Calculated properties

crystal & symmetry & system & functional & remark & result \\
\hline
FeCo5 & P-62m & Ru_Fe center, 1 in 6 & GGA-PBEsol & doubtful & total magnetization of the cell 56.83 Bohr magnetons \\
Fe11Co5 & P4/mmm & neutral V_Co center (site 1 of 3), 32-atom cell, Fe-rich & PET-OMat-S (machine-learned potential) & - & ΔEf 1.8 eV \\
IrAg2CuAl4 & P3m1 & neutral Ag_Al center (next to 3 Ir), 32-atom cell, from the pure elements & DFT-LDA & doubtful: it includes the strain energy of another functional's geometry & ΔEf 1.9 eV \\
Cu4Zn3 & C2/m & - & GGA-PBEsol & - & volume 12 A^3/atom \\
Pd8Al15Co & F-43m & - & GGA-PBEsol & - & mean density of states in a window of roughly ±0.4 eV centred on EF 0.454 states/eV per atom; near-EF spin polarization -11.97 %; highest spin magnetic moment among all atomic sites 0.964 Bohr magnetons \\
BiF2Cl & Cmcm & - & GGA-PBEsol & - & volume 17 A^3/atom \\
Fe11Si(010) & Cmmm & 17.7 Å film & GGA-PBEsol & - & mean density of states in a window of roughly ±0.2 eV centred on EF 1.004 states/eV per atom; near-EF spin polarization 8.34 %; highest spin magnetic moment among all atomic sites 2.441 Bohr magnetons \\
A15 Cr3Ge & - & Si_Ge center, 1 in 8 & SCAN+rVV10 & doubtful: it includes the strain energy of another functional's geometry & substitution energy -0.7 eV \\